First-principles data

| Formula | Space group | System | Theory | Energy of substitution [eV] |
|---|---|---|---|---|
| Cu3SrO4 | Cmmm | Sb dopant on a Cu site (site 1 of 2), 1 in 12 | SevenNet-l3i5 (machine-learned potential) | -0.71 |